Calculations on pyrite platinum pernitride with optB86b-vdW yield a calculated bandgap energy of 1.69 eV.